First-principles data

Measurements on Au (Fm-3m) find a cohesive energy of 368.2 kJ/mol, or 3.816 eV per atom. Measurements on Au (fcc, Fm-3m) find a density of 19.32 g/cm³ (273 K).
Q: What does r2SCAN give for body-centered cubic gold (treated as non-magnetic)?
A: The mass density is 18.55 g/cm^3, the cohesive energy per atom is 3.37 eV atom⁻¹ and the Fermi-level density of states is 0.268 per eV per atom.

Q: What does r2SCAN give for Co2FeSi [Fm-3m]?
A: The mass density is 7.63 g/cm^3, the energy relative to competing phases is -54 meV per atom, the cohesive energy per atom is 5.11 eV atom⁻¹ and the Fermi-level density of states is 0.17 per eV per atom.

Task: estimate the r2SCAN result for Rh15PdCd7LiO32 [No. 160].
Answer: mass density 7.27 g/cm^3, energy relative to competing phases 11 meV per atom and cohesive energy per atom 4.35 eV atom⁻¹

Q: What does r2SCAN give for CrAlGe [Fdd2]?
A: The mass density is 5.71 g/cm^3, the energy relative to competing phases is 108 meV per atom, the cohesive energy per atom is 3.70 eV atom⁻¹ and the Fermi-level density of states is 0.40 per eV per atom.

Task: estimate the r2SCAN result for NiCo3MgDy [No. 160].
Answer: mass density 8.22 g/cm^3, energy relative to competing phases 4 meV per atom and Fermi-level density of states 0.78 per eV per atom

Task: estimate the r2SCAN result for PbMnRh2 [No. 225].
Answer: mass density 12.10 g/cm^3, energy relative to competing phases 0 meV per atom, cohesive energy per atom 4.52 eV atom⁻¹ and Fermi-level density of states 0.32 per eV per atom

Q: What does r2SCAN give for CuHf2Si4 [No. 63]?
A: The mass density is 8.15 g/cm^3, the energy relative to competing phases is 3 meV per atom, the cohesive energy per atom is 5.56 eV atom⁻¹ and the Fermi-level density of states is 0.25 per eV per atom.

Task: estimate the r2SCAN result for AgPd2Cs [No. 166].
Answer: mass density 8.45 g/cm^3, cohesive energy per atom 2.87 eV atom⁻¹ and Fermi-level density of states 0.43 per eV per atom

Q: What does PBEsol give for BiZrLa [No. 139]?
A: The mass density is 8.60 g/cm^3 and the Fermi-level density of states is 1.09 per eV per atom.

Task: estimate the r2SCAN+rVV10 result for PbScRa [No. 139].
Answer: mass density 7.26 g/cm^3, energy relative to competing phases 70 meV per atom and cohesive energy per atom 3.50 eV atom⁻¹

Task: estimate the r2SCAN+rVV10 result for ordered Ba0.2Ca0.8Te [No. 194].
Answer: mass density 4.55 g/cm^3, energy relative to competing phases 29 meV per atom and cohesive energy per atom 4.30 eV atom⁻¹

Q: What does r2SCAN give for AlIrLa [No. 129]?
A: The mass density is 9.10 g/cm^3, the energy relative to competing phases is 28 meV per atom, the cohesive energy per atom is 5.74 eV atom⁻¹ and the Fermi-level density of states is 0.72 per eV per atom.